Computed values

We ran r2SCAN ΔSCF on r2SCAN+rVV10 geometries on a Cl atom (in Cl3Zr; bonded to Zr; one of 2 alike) of the adsorbed product of the step ZrCl4 → ZrCl3* + Cl* on pristine p(2×2)-reconstructed Ge(100) with buckled dimers (coverage 0.78 per nm²) (remark: not checked against measurements; the product may have lower forms) and found that its ΔBE(Cl 2p3/2) vs. Cl bonded to Zr in ZrCl4(g) is -2.90 eV, its initial-state contribution to the chlorine 2p3/2 chemical shift from chlorine bonded to zirconium in ZrCl4 vapour is -1.09 eV and its final-state relaxation contribution to the Cl 2p3/2 chemical shift from chlorine bonded to zirconium in the free ZrCl4 molecule is -1.81 eV.
When the gas-phase insertion GeH4 + SiHCl → GeH3SiH2Cl is calculated with ωB97X-D3(BJ), the Ge···H separation in the product after cleavage of this bond is 3.22 angstrom, the Mayer bond order of the broken Ge-H bond in the product is 0.00, the length of the new germanium–silicon bond in the reaction product is 2.36 angstrom, the Ge-Si Mayer BO (bond formed, product) is 0.96, the length of the new silicon–hydrogen bond in the reaction product is 1.48 angstrom and the Si-H Mayer BO (bond formed, product) is 0.95.
When the gas-phase reaction Ru(C2H5)Cp(CO)2 + HOSiH2OSiH2OH → Ru(OSiH2OSiH2OH)Cp(CO)2 + C2H6 (path: proton relay through the neighboring OH; second reactant: a molecular model of a pair of neighbouring silanols; surface modeled: silica) is calculated with ωB97X-D3(BJ), the relative entropy ΔS of the singlet TS in step 1 of 2 at 298 K and 1 bar (separated reactants as zero) is -203.3 J/(mol K) and the ΔZPVE (TS minus isolated reactants, singlet PES, step 1 of 2) is -7.2 kJ mol⁻¹.
When an O atom (bonded to 4 In; 3.43 Å from the defect) at an O vacancy (charge +2; the missing O was bonded to 3 In; nearest metals In at 1.8 Å, In at 2.4 Å, In at 2.5 Å, In at 3.2 Å and In at 3.3 Å) in In-Ga-Zn oxide (amorphous, 10:1:1 metal atomic ratio) is calculated with LAK on r2SCAN geometries (remark: such values missed their lab check; a learned potential made the glass), the ¹⁷O QCC (C_Q) is -1.91 MHz.
When Fe_La in hexagonal lanthanum(III) oxide (net spin 7 μB at charge +2 and 6 μB at charge +1) is calculated with r²SCAN (remark: the spin is unsure; such energies were too low in their lab check), the E_em^vert (e⁻ capture, initial q = +2) is 3.32 eV.
We ran optB88-vdW on rev-vdW-DF2 geometries on an ordered monolayer of the phosphonic acid C10H6F17O3P (R-PO(OH)2 → RPO3H* + ½ H2, R = 1H,1H,2H,2H-perfluorodecyl) on bare θ-TaN(0001), ending in Ta (3.36 molecules per nm², 1 per cell) (remark: not checked against measurements; the uncoated surface has a lower, rebuilt form; a packing that reacted further is lower, so the layer may not last) and found that its energy change per molecule on reaction of the gas with the uncoated surface (negative if energy is released) is -4.05 eV.
We ran r2SCAN+rVV10 on a C atom (bonded to 3 H and C; one of 3 alike) of intact adsorbed tBuOH on bare (111)-oriented rhodium surface (coverage 1.01 per nm²) and found that its minimum C–H bond length is 1.09 angstrom, its maximum bond distance r_max(C–H) is 1.10 angstrom, its C-C bond distance is 1.52 angstrom and its vertical position with respect to the top non-H surface atom prior to adsorption is 3.3 angstrom.
We ran HSE06 on the F_O–F_O center in cubic yttrium(III) oxide (charge +1, spin 1/2, about C1 symmetry, nucleus: F with 4 Y at 2.29 to 2.42 Å, part of the defect, 2.42 Å from the atom with the most spin) (remark: this charge is never the stable one; in a test radical the isotropic part was over 25% off the all-electron value) and found that its ¹⁹F isotropic hyperfine interaction A_iso is 200 MHz and its ¹⁹F axial hyperfine parameter (A∥ − a_iso)/2 is 26.9 MHz.